Simulation summary

[scalar-relativistic CCSD(T)] free pair of neutral krypton and iodine atoms, lowest electronic state found, relative to the separate atoms (remark: not checked against measurements): interaction energy at a separation of 1.5 Å = 41.18 eV, interaction energy at a separation of 1.6 Å = 29.40 eV, interaction energy at a separation of 1.8 Å = 15.57 eV, interaction energy at a separation of 2 Å = 8.259 eV, interaction energy at a separation of 2.2 Å = 4.301 eV, interaction energy at a separation of 2.4 Å = 2.200 eV
[PBEsol + non-self-consistent spin-orbit coupling on rescaled r²SCAN geometries] PtAl [P213], free-standing 1.58 nm diameter [100] nanowire, 66 atoms per repeat, as Al33Pt33, 300 K, current along the wire (remark: not checked against measurements; the k-mesh may miscount a channel): G_ball = 4.79 G₀, ballistic conductance per unit area = 0.190 ×10¹⁵ S/m², conductance per unit cross section relative to bulk in the ballistic limit = 0.960, ratio of electrical conductivity to that of the bulk for a common constant relaxation time = 0.510
[r²SCAN on r²SCAN+rVV10 geometries] Si44N62H26 supercell representing amorphous SiN:H with 20 at% H, reaction Si-H + H2O → Si-OH + H2 of one molecule with one Si-H bond, at one 1.49 Å bond picked for a low transition state, with the attacked Si bonded to 1 H and 3 N, and the leaving H to 1 Si (remark: the same calculation in r2SCAN+rVV10 missed its lab check on reaction energies; the glass is a bond-switching model): reaction energy E_rxn (w.r.t. the isolated molecule and bare glass, by-product outgassed, negative if downhill) = -1.29 eV
[harmonic transition-state theory on RPBE//rev-vdW-DF2] reaction Ni(tmeda)Cl2* → Ni(CH3N(CH2)CH2CH2N(CH3)CH3)Cl2* + H* on Ni/Si-terminated NiSi(111), tmeda: tetramethylethylenediamine (remark: may be bound too weakly, as this method favours another spin; it probably has a faster way to split): log10 k_f(200 °C) in s⁻¹ = -6.9, log10 k_f(300 °C) in s⁻¹ = -3.6, log10 k_f(400 °C) in s⁻¹ = -1.3, log10 of the reverse rate constant in s⁻¹ at 300 °C, per site at unit coverages = -14.7, log10 of the reactive sticking coefficient at 300 °C = -16.8
[PBE0-D3(BJ)//ωB97X-D3(BJ)] dissociation of WH2Cl4 into WHCl4 and H in the gas phase (remark: not checked against measurements): BDE at 0 K = 1.91 eV
[RPBE//r²SCAN+rVV10] bare Co(0001) surface, reaction Ru(C6H6)(chd) → Ru(chd)* + C6H6* (Ru(C6H6)(chd) = (benzene)(1,3-cyclohexadiene)ruthenium), 0.84 nm² cell (remark: r2SCAN+rVV10 missed its lab check on barriers; a higher saddle may lie on the way; crowded by its periodic images; the saddle may be that of another motion): transition-state level, with the zero of energy at the separated reactants = 1.14 eV
[r2SCAN meta-GGA] amorphous InZnO_x (In/Zn = 1/3), O vacancy holding two H (charge +1; with a neutral H atom or a hole on O) (remark: not checked against measurements; a learned potential made the glass; such forms are almost never the stable ones; some sites aren't minima in HSE06; some sites ionize in HSE06): square root of the second central moment of the full In, Ga and H EPR hyperfine pattern (mean over 4 sites) = 11.0 mT, total In, Ga and H hyperfine broadening of the ESR signal (1σ), lowest of 4 sites = 7.9 mT, σ of the entire EPR pattern (In, Ga and H hfs), max of 4 sites = 14.2 mT, 1σ spread over 4 sites in the rms width of the full EPR spectrum due to In, Ga and H hyperfine splittings = 2.8 mT
[optB88-vdW//r²SCAN+rVV10] a-SiO2 with a surface OH coverage of 4.1 per nm², reaction [C4H7O2]* + Mo(CO)6 → [C4H7O2]Mo(CO)5* + CO at a full inhibitor layer of butanoic acid (bound by nPrCOOH + OH* → C4H7O2* + H2O; 3.4 per nm²), 1.45 nm² cell (remark: not checked against measurements; one patch of a glass that a learned potential made; the separated products may be too high; the slab has a lower form): E(separated products) − E(separated reactants) = 0.09 eV
[transition-state theory with Eckart tunneling on ωB97M-V//ωB97X-D3(BJ)] gas-phase ligand exchange Ru(EtCp)(dmpd) + Al(CH3)3 → Ru(EtCp)(CH3) + Al(dmpd)(CH3)2, dmpd: 2,4-dimethylpentadienyl (remark: not checked against measurements; in ωB97M-V at 300 °C it's limited by the products' separation, so only an upper bound): log₁₀[k_∞(100 °C)/(cm³ molec⁻¹ s⁻¹)] = -43.8, log₁₀[k_∞(200 °C)/(cm³ molec⁻¹ s⁻¹)] = -36.0, log₁₀[k_∞(300 °C)/(cm³ molec⁻¹ s⁻¹)] = -30.8, log₁₀[k_∞(400 °C)/(cm³ molec⁻¹ s⁻¹)] = -27.2
[CCSD(T)//ωB97X-D3(BJ)] gas-phase dissociative electron attachment e⁻ + 4-ClC6H4NH2 → C6H6N⁻ (SMILES Nc1cc[c]cc1) + Cl, parent molecule: 4-chloroaniline (remark: not checked against measurements): E_th (thermochemical, 0 K) = 3.10 eV
[transition-state theory on r²SCAN+rVV10] amorphous TiO2 with 4.1 OH per nm², reaction O-H* + MoO2Cl2 → O-MoO2Cl* + HCl at a full inhibitor layer of trimethoxy(propyl)silane (bound by Si(nPr)(OMe)3 + H* → SiC5H13O2* + CH4O; 2.0 per nm²), less one molecule per cell,, 1.46 nm² cell, gas at 10 Pa (remark: not checked against measurements; one patch of a glass that a learned potential made; with estimated vibrations): log10 of the net turnover frequency in s⁻¹ at 250 °C, neglecting competing reactions = 1.7, log10 of the net turnover frequency in s⁻¹ at 400 °C, neglecting competing reactions = 1.1, log10 of the net turnover frequency in s⁻¹ at 550 °C, neglecting competing reactions = 0.8
[harmonic transition-state theory on r²SCAN+rVV10//rev-vdW-DF2] ligand-dissociation step Ir(cyclo[CCHCHCHCH])* ⟶ Ir* + cyclo[CCHCHCHCH]* at the Ir(111) surface (remark: the same calculation in rev-vdW-DF2 missed its lab check on barriers): log10 k_f(200 °C) in s⁻¹ = 1.6, log10 k_f(300 °C) in s⁻¹ = 3.7, log10 k_f(400 °C) in s⁻¹ = 5.1, log10 of the reverse rate constant in s⁻¹ at 300 °C, per site at unit coverages = 8.8